Computed values

## Ta$_3$Al$_5$ [Pmmm]
r2SCAN results
volume: 16 Å³/atom

## Ga$_4$P$_2$AsSb [P$\bar{4}$2m]
r2SCAN results
volume: 23 Å³/atom

## La$_2$ScIn$_9$ [P$\bar{3}$m1], +1% biaxial strain parallel to (0001)
SevenNet-l3i5 (machine-learned potential) results
volume: 26 Å³/atom

## Zn$_8$S$_7$Te [P3m1]
PBEsol results
volume: 20 Å³/atom